compound & system & theory & remark & segregation energy from a substitutional site in bulk Mo (negative if bound) [eV] \\
\hline
Hf at the bcc Mo Σ13 (431)[1̄11] symmetric tilt boundary & Mo substitutional site, 3.5 Å off the boundary plane, 1 solute/1.01 nm² & r²SCAN & this method missed its lab check & 0.09 \\